Calculated properties

Calculations on the reaction Al(CH2CHCH2)(N(CH3)2)2* → Al(CH2CHCH2)(N(CH3)2)* + N(CH3)2* on Al/Ir-terminated IrAl(110) with rev-vdW-DF2 yield a transition-state Al–N bond length for the bond being broken of 3.62 Å, a ν_imag of the transition state (magnitude, slab frozen) of 52 1/cm, a transition-state net Bader charge of the adsorbate of -0.29 e and a zero-point energy correction to the forward activation energy of -0.07 eV.
Calculations on the point defect Ti_{i} in β-Si3N4 (charge +1, spin 3/2, about S6 symmetry, nucleus: Si with 4 N at 1.73 to 1.74 Å, 5.75 Å from the atom with the most spin, mean of 6 alike) with PBEsol on HSE06 geometries yield a Voronoi atomic spin population ρ of 0.001 electrons.
With r²SCAN+rVV10, we obtain for single Zr atom on freestanding 1T-SnS2 monolayer with one S vacancy in the top S layer (at the highest point of the minimum-energy path through the sheet) (remark: the highest hop lies on one face, not in the crossing) a Δz from the sheet mid-plane (positive upward) of 2.11 Å, a Bader charge on the Zr atom of 1.61 e, an atomic moment of zirconium by Hirshfeld analysis of 0.00 Bohr magnetons, a total spin magnetic moment of 0 Bohr magnetons, a shortest Zr-S distance of 2.43 Å and a shortest Zr-Sn distance of 2.79 Å.
With HSE06 + a hydrogenic model with r²SCAN's band mass, we obtain for the point defect Sb_{C} in 3C-SiC (F-43m, no. 216) (remark: this method missed its lab check) a charge-state transition level (+/0) referenced to the VBM of 2.19 eV and a charge-state transition level (+/0) under the CBM of 0.04 eV.
Calculations on the breaking of the Si-O bond in a cluster model of SiO2, Si(OSiH3)(OH)F-OSiH3, on reaction with F⁻ in the aqueous phase (microsolvated by 3 extra waters, 1 mol/L etchant, associative route) with DLPNO-CCSD(T)/CBS//B3LYP-D4 plus ωB97M-V/SMD solvation (remark: this method missed its lab check) yield a ΔG(separated reactants → reactant complex) at 25 °C of 21.8 kJ/mol, a Gibbs energy of activation Δ‡G for TS1 measured from the isolated reactants (formation of the Si-F bond, 25 °C) of 35.2 kJ/mol, a Gibbs free energy change for forming the intermediate adduct from the separated reactants at 25 °C of 4.5 kJ/mol, a relative free energy of TS2 at 25 °C (Si-O cleavage, separated reactants taken as zero) of 75.4 kJ/mol and a ΔGPC relative to isolated reactants (T = 25 °C) of 18.4 kJ/mol.
With LDA on rescaled PBEsol geometries, we obtain for the A step (close-packed, with a square microfacet) on the N-ended (111) surface of TiN (Fm-3m) (unreconstructed, one layer high, from the vicinal (223) surface with terraces 12.0 Å wide, second lowest-energy edge termination in PBEsol at midway chemical potentials, whose least coordinated atom is Ti with 3 neighbours, with 1.3 fewer N atoms per period than the crystal and its terraces would have) (remark: such dipoles came out smaller than the few measured ones) a dipole moment per step-edge period μ_step (positive for a work function decrease) of 2.121 D.
With r²SCAN, we obtain for Si on B's site next to interstitial H in h-BN (P63/mmc) (at the measured lattice, charge 0, C3v symmetry, local vibrational mode: the only one, mainly a stretch of Si-H) a change in harmonic wavenumber upon deuteration at the defect's H site of -716.5 1/cm, a harmonic H/D frequency ratio with the defect's H replaced by D of 1.394 and a Δω_harm (²⁸Si→³⁰Si, one Si at 1.44 Å from defect H) of -2.2 1/cm.
Calculations on the point defect Mo_{i} in In4AsP3 (P-43m, no. 215) (ordered phase of the alloy) with DD-RSH-CAM (remark: a lower state may be missing; this method missed its lab check on levels) yield a ZPL energy for electron capture by the +3 charge state of 0.78 eV.
Calculations on the breakup of the loosely bound anionic complex CH2FCHF2⁻ into free F⁻ and neutral CH2FCHF in vacuum (parent molecule: 1,1,2-trifluoroethane) with ωB97M-V//ωB97X-D3(BJ) (remark: not checked against measurements; the ion is at best metastable) yield a ΔE of dissociation at 0 K of 1.26 eV.
With B2GP-PLYP-D3(BJ)//ωB97X-D3(BJ), we obtain for electron-impact cracking of AlH(NH2)2 gas to Al(NH2)2⁺ + H + 2e⁻ (remark: not checked against measurements) a 0 K thermochemical threshold energy of 10.25 eV.
With ωB97M-V//ωB97X-D3(BJ), we obtain for the gas-phase dissociative electron attachment e⁻ + CoO(OH) → Co(OH) + O⁻ (remark: not checked against measurements; unsure, as CCSD(T) disagrees; spin-contaminated) a 0 K thermochemical threshold energy of 2.64 eV.
Calculations on B-doped wurtzite AlN with B on 4.17% of cation sites ((0001) film, equibiaxial strain +3%, one SQS realization, cell contents Al46B2N48) with r²SCAN+rVV10 (remark: the same calculation in HSE06 missed its lab check) yield a computed Eg (counting any defect levels) of 4.3 eV.
With ωB97M-V//ωB97X-D3(BJ), we obtain for the reaction P(OH)2(g) + e⁻ → P(OH)(g) + OH⁻(g) (remark: not checked against measurements) a 0 K thermochemical threshold energy of 2.43 eV.
Calculations on scission of surface-bound COH into surface-bound OH and a carbon adatom on Ir(211) with r²SCAN+rVV10//rev-vdW-DF2 (remark: the same calculation in rev-vdW-DF2 missed its lab check) yield an activation energy from the adsorbed reactant of 1.31 eV.
With r²SCAN + Landauer transport, we obtain for the fcc Cu(111) / Ti-terminated Mn5Si3-type Ti5Si3(10-10) junction (bottom-to-top order, 20:3 surface-cell match, maximum strain 1.8%, 3° twist between close-packed rows of successive crystals) (remark: this method missed its lab check on sharp joins of pure metals; an idealized interface) a spin-up specific resistance of 6.28 fΩ m² and a spin-resolved specific resistance (spin down) of 6.29 fΩ m².
Calculations on the aqueous half-reaction [CoCl4(H2O)2]⁻ + e⁻ ⇌ [CoCl4]²⁻ + 2 H2O with PBE0-D3(BJ)/SMD//B3LYP-D4 with no outer waters and a literature proton hydration energy (remark: the same calculation in ωB97M-V/SMD missed its lab check; the method's mean absolute error on like measurements is 0.38 V; a closed shell was kept, though an open one is lower; a structure keeps a stray imaginary mode) yield a standard reduction potential on the SHE scale of 2.31 V.
With HSE06-D3(BJ)//r²SCAN+rVV10, we obtain for Mo(C6H6)2 adsorbed on AlN(0001) with 3/4 ML NH2 and 1/4 ML NH3 on the top-layer Al atoms (lateral cell area: 1.00 nm²) (remark: not checked against measurements; a structure isn't fully relaxed; the polar slab has an unscreened field) an energy of molecular adsorption, with negative values meaning bound of -0.60 eV.
With r²SCAN+rVV10, we obtain for the reaction O-H* + Hf(NMe2)4 → O-Hf(NMe2)3* + HNMe2 (Hf(NMe2)4 = tetrakis(dimethylamido)hafnium) at a full inhibitor layer of (dimethylamino)trimethylsilane (bound by SiMe3(NMe2) + H* → SiC3H9* + C2H7N; 2.5 per nm²) on non-crystalline HfO2 with 6.7 surface OH groups per square nanometer (lateral cell area: 1.19 nm²) (remark: one patch of a glass that a learned potential made) a reacting H···N separation at the transition state of 1.50 Å, a reacting Hf···O separation at the transition state of 2.24 Å, a reacting O···H separation at the transition state of 1.10 Å and a reacting Hf···N separation at the transition state of 2.23 Å.
With a collision-limit estimate on ωB97M(2)//PBE0-D3(BJ) with Lindemann falloff, we obtain for the gas-phase reaction Ru(acac)2(CO)2 → Ru(acac)(CO)2 + acac (acac: acetylacetonate) (remark: not checked against measurements) a log10 of the upper limit to the rate constant in s⁻¹ at 300 °C in 100 Pa of N2 of -8.8.
With HSE, we obtain for Cr on Al's site in AlSb (F-43m) (remark: a charge may not be stable; this method missed its lab check) a max. stable charge state q of 1 e.
With rev-vdW-DF2, we obtain for In_Se point defect in suspended monolayer 2H-WSe2 (remark: not checked against measurements) a formation energy of the neutral defect relative to solid In and solid Se of 2.97 eV.
With PBE0-D3(BJ)/SMD//B3LYP-D4, we obtain for the aqueous cleavage of the Y-O bond of YCl2(H2O)-OY(OH)2(H2O) (a cluster model of Y2O3) by H3PO4 (3 further explicit waters, etchant at 1 mol/L, a path on which the metal first binds the new group) (remark: this method missed its lab check; the change with temperature is unreliable; the metal has fewer neighbors than in many solids, so may react far more easily than its film; the metal may hold too few waters; ωB97M-V's barriers on metals are below measured ones; forms with a further bridge, which can be much lower, were left out) a log10 of the pseudo-first-order Eyring rate constant per bond in s⁻¹ at 80 °C and 1 mol/L etchant of 6.6 and a log10 of the pseudo-first-order Eyring rate constant per bond in s⁻¹ at 160 °C and 1 mol/L etchant of 7.8.
With transition-state theory on HSE06-D3(BJ)//r²SCAN+rVV10, we obtain for the reaction Ge-H* + AlMe3 → Ge-AlMe2* + CH4 (ligand exchange on a hydrogen-ended surface) on H-terminated Ge(100)-(2×1) with one H per dimer atom (1.28 nm² slab cell) (remark: not checked against measurements) a log10[k(300 °C)/s⁻¹], starting from the adsorbed state of 5.8 and a log10[k(400 °C)/s⁻¹], starting from the adsorbed state of 6.8.
With RPBE//rev-vdW-DF2, we obtain for AlI2 adsorbed on Al-terminated θ-CuAl2(001) (remark: the same calculation in rev-vdW-DF2 missed its lab check) a formation energy relative to Al(s), HI(g) and H2(g) of -2.63 eV.
Calculations on the reaction Ru(tmm)(CO)3 → Ru(tmm)(CO)2* + CO (Ru(tmm)(CO)3 = tricarbonyl(trimethylenemethane)ruthenium) at a full inhibitor layer of trimethoxy(propyl)silane (bound by Si(nPr)(OMe)3 + H* → SiC5H13O2* + CH4O; 2.8 per nm²) on amorphous SiO2 with 4.1 OH per nm² (1.45 nm² cell, gas at 10 Pa) with transition-state theory on rev-vdW-DF2//r²SCAN+rVV10 (remark: not checked against measurements; a structure isn't fully relaxed; from a constrained structure, not a true saddle; one patch of a glass that a learned potential made; the slab has a lower form; with estimated vibrations) yield a log10 of the rate constant from the adsorbed state in s⁻¹ at 250 °C of -52.2.
With r²SCAN ΔSCF on HSE06 geometries, we obtain for a Si atom (bonded to 3 Si at 2.35 to 2.42 Å; 0.0 Å from the defect's centre; 0.4 Å into the Si from the Si/SiO2 interface at the channel's lower face) at a Si dangling bond (backed by three Si) (charge -1; 0.4 Å into the Si from the Si/SiO2 interface at the channel's lower face) in a stack of Hf0.5Zr0.5O2/SiO2 on Si(001) (remark: atoms' shifts narrowly missed their lab check; one small model of the interface; the frozen core made Si's shifts 12% too large in test molecules) a Si 2p binding energy shift with respect to the average in the interior of defect-free silicon of -1.38 eV.
With rev-vdW-DF2, we obtain for CO2 on Ni(111) a change in zero-point energy upon adsorption of 0.01 eV, a Bader charge on the adsorbate (net) of -0.04 e, a work function change upon adsorption at one adsorbate per 0.85 nm² of -0.07 eV and a top harmonic vibrational frequency of the adsorbed species of 2326 1/cm.
Calculations on the gas-phase reaction e + SiOClBr → SiOBr + Cl⁺ + 2e with r²SCAN-D4//ωB97X-D3(BJ) (remark: not checked against measurements) yield a 0 K thermochemical threshold energy of 17.20 eV.
Calculations on the gas-phase reaction AlH2(N(CH3)2) → AlH3 + CH3NCH2 with CCSD(T)//PBE0-D3(BJ) (remark: the same calculation in ωB97M-V missed its lab check) yield a ΔH_rxn at 298 K of 188.9 kJ/mol.
Calculations on free-standing monolayer 1T-ZrS2 with one S vacancy in the upper face (in a periodic sheet of 47 atoms) with HSE06+rVV10 on r²SCAN+rVV10 geometries yield a highest filled level relative to the vacuum (upper face) of -5.33 eV and a lowest empty level relative to the vacuum (upper face) of -5.00 eV.
Calculations on the reactant complex of the gas-phase reaction Ru(dmbd)(CO)2 + cyclo[NHSiH2NHSiH2] → RuH(cyclo[NSiH2NHSiH2])(dmbd)(CO)2 (singlet; second reactant: a molecular model of a silazane ring of two Si; surface modeled: silicon nitride; dmbd: 2,3-dimethylbutadiene) with PBE0-D3(BJ)//ωB97X-D3(BJ) (remark: not checked against measurements; a structure keeps a stray imaginary mode) yield a 298 K enthalpy referenced to the isolated reactants of -127.4 kJ/mol.
Calculations on the reaction CH2NH2* → CH2NH* + H* on Ru(0001) with RPBE//rev-vdW-DF2 yield an activation energy from the adsorbed reactant of 1.14 eV.